{"formula": "the gas-phase silylation Hf(CH3O)4 + Si2H6 → Hf(CH3O)3(SiH3) + SiH3OCH3", "xc": "transition-state theory with Eckart tunneling on r²SCAN-D4//ωB97X-D3(BJ)", "remark": "not checked against measurements", "common logarithm of the high-pressure limiting rate coefficient in cm³ molecule⁻¹ s⁻¹ at 100 °C": -25.9, "common logarithm of the high-pressure limiting rate coefficient in cm³ molecule⁻¹ s⁻¹ at 200 °C": -23.5, "common logarithm of the high-pressure limiting rate coefficient in cm³ molecule⁻¹ s⁻¹ at 300 °C": -21.9, "common logarithm of the high-pressure limiting rate coefficient in cm³ molecule⁻¹ s⁻¹ at 400 °C": -20.7}
{"formula": "gas-phase dissociative ionization e⁻ + CoCp(CO) → Co(CO)⁺ + Cp + 2 e⁻", "xc": "ωB97M-V//ωB97X-D3(BJ)", "remark": "not checked against measurements; unsure, as CCSD(T) disagrees", "thermochemical reaction threshold ΔE(0 K) [eV]": 10.43}
{"formula": "clean (110) facet of W", "case": "bis(cyclopentadienyl)ruthenium adsorbed, cell footprint 1.13 nm²", "xc": "transition-state theory on r²SCAN+rVV10", "remark": "crowded by its periodic images; the adsorbed molecule has a nearly broken bond", "molecular desorption activation energy from the local Arrhenius slope at 250 °C [eV]": 3.69, "log10 of the pre-exponential factor for molecular desorption in s⁻¹ at 250 °C": 18.0, "lg(k_des/s⁻¹), molecular desorption, T = 150 °C": -26.0, "lg(k_des/s⁻¹), molecular desorption, T = 250 °C": -17.5, "lg(k_des/s⁻¹), molecular desorption, T = 350 °C": -11.8, "lg(k_des/s⁻¹), molecular desorption, T = 450 °C": -7.8}
{"formula": "amorphous MoO3 with 4.1 OH per nm² (a model of molybdenum's native oxide)", "case": "reaction [C4H9O3P]H* + MoO2Cl2 → [C4H9O3P]MoO2Cl* + HCl at a full inhibitor layer of butylphosphonic acid (bound by BuPO3H2 + OH* → PC4H10O3* + H2O; 3.4 per nm²), less one molecule per cell,, 1.46 nm² cell", "xc": "ωB97M-V//r²SCAN+rVV10", "remark": "not checked against measurements; a structure isn't fully relaxed; from a constrained structure, not a true saddle; one patch of a glass that a learned potential made; the reference layer relaxed to a lower form", "apparent activation energy relative to the separated reactants [eV]": -0.09, "Ea from the adsorbed state [eV]": 0.67}
{"formula": "diamond (C)", "case": "selenium on a lattice site (Se_C), charge state +2", "xc": "HSE06 (partly with r²SCAN force constants) + T-matrix", "remark": "not checked against measurements; from a small supercell, whose images affect the defect strongly", "resonance frequency for phonon scattering [THz]": 9.0}
{"formula": "bare Ru(0001)", "case": "reaction HfCl4 → HfCl3* + Cl* at a full inhibitor layer of trichloro(propyl)silane (bound by Si(nPr)Cl3 → SiC3H7Cl* + 2 Cl*; 1.3 per nm²), less one molecule per cell,, 1.57 nm² cell", "xc": "rev-vdW-DF2//r²SCAN+rVV10", "remark": "not checked against measurements; an unconfirmed saddle; the inhibitors move aside, over an unknown barrier", "apparent activation energy relative to the separated reactants [eV]": -2.36, "Ea from the adsorbed state [eV]": 0.15, "increase in TS energy caused by the inhibitor, relative to the uninhibited surface, each at its best site [eV]": -0.03}
{"formula": "aqueous hydrolysis of the Si-N bond of SiF₃-NHSiH₃ (Si3N4 cluster model) assisted by ethylenediamine (EDA)", "case": "associative pathway, 3 additional explicit waters, etchant concentration 1 mol/L", "xc": "ωB97M-V/SMD//B3LYP-D4", "remark": "this method missed its lab check", "electronic complexation energy (reactant complex minus separated reactants) [kJ mol⁻¹]": -29.2, "electronic energy ΔE of the first intermediate (an adduct) with the separated reactants as zero [kJ mol⁻¹]": -61.1, "TS2 electronic energy (2 × H transfer, vs. free reactants) [kJ mol⁻¹]": -53.2, "electronic energy change on forming the second intermediate (an adduct) from the isolated reactants [kJ mol⁻¹]": -122.9, "electronic energy of the hydrogen-transfer transition state (TS3) referenced to the infinitely separated reactants [kJ mol⁻¹]": -64.5, "electronic energy of INT3 (adduct) relative to the separated reactants [kJ mol⁻¹]": -85.6}
{"formula": "otherwise H-covered Ge(001)-2×1", "case": "reaction B(CH3)3(g) → B(CH3)2* + CH3* (dissociative adsorption) at the two atoms of one dimer (bare Ge and bare Ge), 2.56 nm² cell", "xc": "transition-state theory on HSE06-D3(BJ)//r²SCAN+rVV10", "remark": "r2SCAN+rVV10 missed its lab check on barriers", "log₁₀ of the rate of crossing the barrier from the gas, per free site, in s⁻¹, at p = 1 Torr and T = 300 °C": -0.1, "log₁₀ of the rate of crossing the barrier from the gas, per free site, in s⁻¹, at p = 1 Torr and T = 400 °C": -0.1, "log₁₀ of the rate of crossing the barrier from the gas, per free site, in s⁻¹, at p = 1 Torr and T = 500 °C": 0.0, "log10(k/s⁻¹) from the adsorbed state at 300 °C": 6.5, "log10(k/s⁻¹) from the adsorbed state at 400 °C": 7.1, "log10(k/s⁻¹) from the adsorbed state at 500 °C": 7.5}
{"formula": "non-crystalline InGaZnO₄", "case": "O atom (neighbours Ga at 2.02 Å (which has 5 O), In at 2.08 Å (5 O), In at 2.10 Å (5 O), Zn at 2.40 Å (5 O); 2.55 Å from the defect) at an O vacancy holding one H (charge -1; as H on metal; the missing O was bonded to 1 In, 1 Ga and 1 Zn; nearest metals In at 1.6 Å, Ga at 1.7 Å, Zn at 2.5 Å, Zn at 2.7 Å and Ga at 3.7 Å)", "xc": "LAK on r²SCAN geometries", "remark": "such values missed their lab check; a learned potential made the glass; metals trap two of the electrons, and in HSE06 such forms are almost never as stable as charge +1", "nuclear quadrupole coupling constant C_Q of ¹⁷O [MHz]": 3.80, "EFG tensor asymmetry": 0.12}
{"formula": "Al at the coincidence interface of Rh(111) with N-terminated TiN(111)", "case": "substituting for Rh 1.0 Å from the interface plane, one solute atom per 1.00 nm², matched at 16:13 surface cells, rotated by 13.9°, TiN strained by -0.4% and -0.4%", "xc": "r²SCAN", "remark": "not checked against measurements; an idealized interface, with no sites tried inside the TiN", "energy of the segregated solute minus that of the solute on a substitutional site in bulk Rh [eV]": -0.06}
{"formula": "splitting of Al(CH₃)Cl* into AlCl* and CH₃* on the RuAl(100) surface with aluminum as the outermost layer", "xc": "harmonic transition-state theory on RPBE//rev-vdW-DF2", "log₁₀ of the forward rate constant kf (s⁻¹) at 200 °C": 4.7, "log₁₀ of the forward rate constant kf (s⁻¹) at 300 °C": 6.1, "log₁₀ of the forward rate constant kf (s⁻¹) at 400 °C": 7.1, "log10 of the backward rate constant in site⁻¹ s⁻¹ at 300 °C and unit coverages": 8.3}
{"formula": "H2O adsorbed on hydroxylated bixbyite In2O3(111), with 3.4 bridging OH per nm²", "case": "coverage 0.56 per nm², intact", "xc": "r²SCAN+rVV10", "shortest bond length between an O atom of the adsorbate and an In atom of the surface [Å]": 2.26, "d_min(H···O) of O-H···O hydrogen bonds, adsorbate H to acceptor [Å]": 1.56, "largest adsorption-induced change in O-H bond length [Å]": 0.059}
{"formula": "brookite TiO₂(001) (Pbca, free-standing slab, 5 cation layers)", "case": "indices defined for lattice constants 9.2, 5.4, 5.1 Å, nothing adsorbed", "xc": "one-shot HSE06 on r²SCAN+rVV10 orbitals and geometries", "remark": "not checked against measurements; one-shot gaps come out too wide in this compound; the k-mesh can miss a band edge", "Eea averaged over the two sides [eV]": 3.89, "calculated energy gap (counting any surface states) [eV]": 4.36}
{"formula": "Mo", "sg": "Im-3m, #229", "case": "pure shear stress on the (123) plane in the [11-1] direction", "xc": "r²SCAN", "strain normal to the shear plane at 1.4% shear strain [%]": 0.2, "strain normal to the shear plane at 3.5% shear strain [%]": 0.5, "strain normal to the shear plane at 7% shear strain [%]": 1.2, "strain normal to the shear plane at 10.5% shear strain [%]": 2.1, "strain normal to the shear plane at 14% shear strain [%]": 3.0, "strain normal to the shear plane at 17.5% shear strain [%]": 4.0}
{"formula": "gas-phase reaction SiMe3Cl + HF → SiMe2FCl + CH4", "xc": "ωB97M-V//PBE0-D3(BJ)", "remark": "not checked against measurements; the barrier from the reactants' complex may be much higher", "single-step enthalpy barrier at 298 K from separated reactants [kJ mol⁻¹]": 131.5, "Δ‡G (one step, 298 K, 1 bar, from separated reactants) [kJ mol⁻¹]": 173, "Δ‡G (one step, 500 K, 1 bar, from separated reactants) [kJ mol⁻¹]": 203, "Δ‡G (one step, 700 K, 1 bar, from separated reactants) [kJ mol⁻¹]": 234}
{"formula": "the aqueous cleavage of the Si-N bond of Si(NH2)(OH)2-NH2 (a cluster model of silicon nitride) by F⁻", "case": "3 further explicit waters, etchant at 1 mol/L, associative path", "xc": "ωB97M-V/SMD//B3LYP-D4", "remark": "this method missed its lab check", "electronic complexation energy (reactant complex minus separated reactants) [kJ mol⁻¹]": -58.4, "electronic energy of the first transition state (Si-F bond formation) relative to the separated reactants [kJ mol⁻¹]": -20.2, "electronic energy ΔE of the first intermediate (an adduct) with the separated reactants as zero [kJ mol⁻¹]": -47.4, "Eel(TS2, H transfer) − Eel(separated reactants) [kJ mol⁻¹]": -29.1, "electronic energy change on forming the second intermediate (an adduct) from the isolated reactants [kJ mol⁻¹]": -49.6, "electronic energy of the hydrogen-transfer transition state (TS3) referenced to the infinitely separated reactants [kJ mol⁻¹]": -38.0}